{"compound": "Al(N(CH3)2)2(CH3) adsorbed on Al-terminated D023-ZrAl3(110)", "method": "rev-vdW-DF2", "remark": "this method missed its lab check", "adsorption energy ΔE_ads (exothermic negative) [eV]": -2.81, "formation energy taking Al(s), CH4(g), NH3(g) and H2(g) as the reference states [eV]": 1.09}
{"compound": "zinc-blende indium phosphide", "space_group": "F-43m", "system": "In monovacancy neighboring a P-on-In antisite, charge 0, spin 1/2, about Cs symmetry, nucleus: In with 4 P at 2.55 to 2.57 Å, 2.55 Å from the atom with the most spin", "method": "DD-PBE0 on HSE06 geometries", "remark": "a lower, rearranged state exists; the isotropic part lacks core polarization", "A_iso(¹¹⁵In) [MHz]": -89.6, "b(¹¹⁵In) (A∥ = a + 2b) [MHz]": -1.46}
{"compound": "aqueous equilibrium [Ce(H2O)9]⁴⁺ + SO4²⁻ ⇌ [Ce(SO4)(H2O)7]²⁺ + 2 H2O", "system": "ligand, in any protonation state: sulfate", "method": "r2SCAN-D4/SMD//B3LYP-D4 with 12 explicit outer waters", "remark": "the same calculation in ωB97M-V/SMD missed its lab check; the method's mean absolute error on like measurements is 2.9 log units", "base-10 logarithm of the binding constant K at 25 °C": 8.8}
{"compound": "the reaction 1/2 [ScBr3]2(g) + 4 SiH4(g) → ScSi(s) + 3 SiH3Br(g) + 7/2 H2(g)", "method": "ωB97M-V with measured sublimation enthalpies and rev-vdW-DF2's formation energy of the solid", "remark": "this method missed its lab check", "ΔH(298 K) of reaction [eV]": 0.97}
{"compound": "pre-reactive complex for the protonolysis reaction GaF3 + H2O2 → Ga(OOH)F2 + HF in the gas phase", "system": "spin multiplicity 1", "method": "ωB97M-V//ωB97X-D3(BJ)", "remark": "not checked against measurements", "enthalpy at 298 K with respect to the infinitely separated reactants [kJ/mol]": -101.2}
{"compound": "C-type yttria", "system": "H interstitial defect neighboring Al replacing Y, charge 0, spin 1/2, on the Y site with 6 O at a mean 2.28 Å, about C1 symmetry, nucleus: O with 4 Y at 2.24 to 2.30 Å and 1 H at 2.45 Å, 2.45 Å from the atom with the most spin", "method": "DD-PBE0 on HSE06 geometries", "remark": "this charge is never the stable one", "¹⁷O isotropic hyperfine coupling constant [MHz]": -8.82, "axial component of the ¹⁷O hyperfine tensor, (A∥ − A_iso)/2 [MHz]": -5.19, "¹⁷O nuclear quadrupole coupling e²Qq/h [MHz]": 1.01, "integrated spin magnetization in the atom's Voronoi volume [electrons]": 0.028}
{"compound": "bare Si(111), with adatoms and rest atoms (2×2)", "system": "C atom (in CH3; bonded to 3 H, and to Si of the surface) of reacted GaMe3 (split into C2H6Ga (on Si) and CH3 (on Si)), coverage 0.65 per nm²", "method": "r2SCAN ΔSCF on r2SCAN+rVV10 geometries", "remark": "not checked against measurements; the real surface's full reconstruction is left out; other products may be lower", "C 1s core-level shift (CLS) referenced to C with 3 H and one Ga as bonded neighbors in the free TMGa molecule [eV]": -0.69, "carbon 1s initial-state core-level shift relative to C bonded to 3 H and Ga in gaseous GaMe3 [eV]": 1.14, "screening (final-state) component of the C 1s XPS shift relative to C bonded to 3 H and Ga in free Ga(CH3)3 molecules [eV]": -1.83}
{"compound": "aqueous reaction Si(OH)3-NHSiH3 + F⁻ (Si–N cleavage, SiN_x cluster model)", "system": "extra explicit waters: 4, etchant: 1 M, mechanism: associative", "method": "LC-ωPBE-D3(BJ)/SMD//B3LYP-D4", "remark": "this method missed its lab check; the change with temperature is unreliable; ωB97M-V's Si-N barriers are far below those from measured etch rates", "per-bond log10 TST rate (rate in s⁻¹) for 1 M etchant at T = 80 °C": 1.9}